Computed values

| Formula | Symmetry | Theory | Energy of mixing from PtS and NiS in the P42/mmc structure [meV/atom] |
|---|---|---|---|
| NiPt3S4 | Fmmm | r2SCAN | 9.496 |